formula, system, theory, remark, "core-level O 1s binding energy (from the vacuum level of the adsorbate-free surface, calibrated to one measured line) [eV]", core-level O 1s binding-energy shift (relative to the substrate's own line) [eV]
hydroxylated (001) surface of monoclinic HfO2 with 7.6 bridging OH groups per nm², "surface O atom (bonded to H and Hf, and to Zr of the adsorbate; 0.4 Å above the adsorbate-free surface's top heavy atom) beside reacted Zr(NMe2)4 (turned into C8H26N4Zr (with H2 from the slab, on O)), areal coverage of 0.95 per square nanometer", PBEsol ΔSCF on r²SCAN+rVV10 geometries, "its lab check passed, but had no case like this; other products may be lower", 536.68, 1.28
α-cristobalite SiO2(101) with 4.9 Q³ silanols/nm², "O atom (in CHCoO2; bonded to C and Co; one of 2 alike) of the adsorbed product of the step O-Co(C5H5)* + HCOOH → O-Co(O2CH)* + CpH (earlier: CoCp2 binds at O-H and loses Cp as CpH), areal coverage of 0.61 per square nanometer", HSE06 ΔSCF on r²SCAN+rVV10 geometries, "its lab check passed, but had no case like this; the product may have lower forms", 538.14, 0.19
hydroxylated α-Al2O3(0001) slab carrying 15.3 bridging OH groups per square nanometer of surface, "surface O atom (bonded to 2 Al, and to Si of the adsorbate; level with the adsorbate-free surface's top heavy atom; one of 2 alike) beside the adsorbed product of the step O-H* + O-SiCl3* → (O)2SiCl2* + HCl (earlier: SiCl4 binds at O-H and loses Cl as HCl), areal coverage of 0.73 per square nanometer", HSE06 ΔSCF on r²SCAN+rVV10 geometries, "its lab check passed, but had no case like this; the product may have lower forms", 534.86, 0.71